At the DFT (r2SCAN) level, VReB2 (I41md) shows a G-modulus of 227 GPa and a Young's modulus E of 557 GPa.
According to Boltzmann equation in r²SCAN, orthorhombic Cs$_2$ZnTe$_2$ (Ibam) (temperature: 300) has an orientationally averaged κ$_{lat}$ at 300 K from r2SCAN of 0.72 W/mK, a smallest eigenvalue of the κ$_L$ tensor at 300 K (r2SCAN-BTE) of 0.40 W/mK, a max/min LTC anisotropy at 300 K (DFT-r2SCAN + BTE) of 3.09, a mean fractional phonon linewidth at T = 300 K from r²SCAN Boltzmann transport calculations of 3.64 % and a fraction of the phonon thermal conductivity carried by interband tunneling at 300 K (r2SCAN BTE) of 9.28 %.
According to G₀W₀@r²SCAN, orthorhombic Cs$_2$HgGe (Cmcm) has a G0W0 onset of fast impact ionisation for electrons of 2.6 eV, an onset of fast hole impact ionization (II) in one-shot GW of 1.5 eV, a hot-electron lifetime 15 eV above the conduction band edge (G0W0) of 0.56 fs and a one-shot GW band gap adopted for the impact-ionization rate calculation of 0.71 eV.
According to r²SCAN with the gap of HSE06, with independent particles, monoclinic NaNbSiO$_5$ (P2$_1$/c) has an extinction coefficient κ of the film at a wavelength of 193 nm of 1.18 and an index of refraction of the film at 193 nm of 2.22.
At the hybrid DFT (HSE06) level, Be4GeO6 (P3) shows a total magnetic moment per atom of 0.00 μB per atom.
According to DFT (PBEsol), hexagonal Au$_5$Pb (P6/mmm) has a formation energy from the elements of 0.03 eV atom⁻¹.
At the DFT (r2SCAN) level, hexagonal ReIrB (P6$_3$mc) shows a total magnetic moment per atom of 0.00 μB per atom.
According to Boltzmann equation in PET-MAD, on a structure that the potential relaxed and DFT didn't, orthorhombic RbCuTeSe$_3$ (P2$_1$2$_1$2$_1$) (temperature: 300) has an avg. phonon linewidth/frequency (300 K, BTE, ML potential) of 10.19 %.
At the a learned potential, quasi-harmonic to first order, on a structure that the potential relaxed and DFT didn't level, orthorhombic Ca$_2$Cu$_3$O$_5$ (Cmmm) shows a MLIP-predicted CLTE at T = 300 K, averaged over the three axes of 12.2 10⁻⁶/K, a MLIP-predicted mode-averaged Gruneisen parameter at T = 300 K of 1.41, an α$_V$ K$_T$ (300 K, ML potential) of 4.04 MPa/K, a linear thermal expansion coefficient along the a axis at 300 K from a machine-learning potential of 6.5 10⁻⁶/K, an α$_b$ (300 K, MLIP) of 5.7 10⁻⁶/K and a thermal expansion coefficient along the c axis at 300 K from a machine-learned potential of 24.2 10⁻⁶/K.
According to hybrid DFT (HSE06), orthorhombic CaV$_2$O$_6$ (Pmn2$_1$) has a formation energy from the elements of -2.55 eV atom⁻¹. In the lab, CaV2O6 (C2/m) shows a formation enthalpy of -2335.5 kJ/mol (298 K).
At the HSE06, intrinsic part, bands filled at 300 K level, Bi13As2 (P-3m1) shows an intrinsic spin Hall conductivity calculated with HSE06 of 845 ħ/e S/cm and a collinear spin Hall conductivity from HSE06 with spins parallel to the spin current of 210 ħ/e S/cm.
At the DFT (r2SCAN) level, triclinic Li$_8$TaO$_6$ (P$\bar{1}$) shows a calculated band-gap energy of 0.69 eV.
At the r²SCAN+U level, rhombohedral GeV(BO$_3$)$_2$ (R$\bar{3}$) shows a G-modulus of 108 GPa and a Young's modulus E of 270 GPa.
At the DFT (r2SCAN) level, the (100) orthorhombic GaHf$_2$SbO$_8$ surface (Immm) shows an ionization potential (IP) of 8.02 eV.
At the DFT (PBEsol) level, monoclinic ordered MoGa$_{0.75}$Al$_{4.25}$ (C2) shows a V/N of 15.1 Å^3/atom.
At the r²SCAN+rVV10 level, tetragonal K$_2$Cu$_2$TiS$_4$ (P4$_2$/mcm) shows a total magnetic moment per atom of 0.00 μB per atom.